With DFT-r2SCAN, we obtain for an O atom (bonded to 2 In and 2 Zn at 2.00 to 2.35 Å) in a-InGaZnO4 at a low density of 5.53 g/cm³ (defect-free, quenched sample 1) (remark: such values missed their lab check; a learned potential made the glass; the sign means little, as η is near 1) a nuclear quadrupole coupling constant C_Q of ¹⁷O of -2.06 MHz and an EFG tensor asymmetry of 0.99.